Compound & Symmetry & Case & Functional & E$_{surf}$ [J/m²] \\
\hline
ordered AlP$_{0.5}$As$_{0.5}$ & R-3m, #166 & (11-20) facet, t$_{film}$ = 7.2 Å & PET-OMAD-S (machine-learned potential) & 0.87 \\